Within HSE, CuInTiS4 in Imma, orthorhombic is found to have a computed minimum direct band gap of 0.58 eV and a computed Eg (with SOC) of 0.58 eV.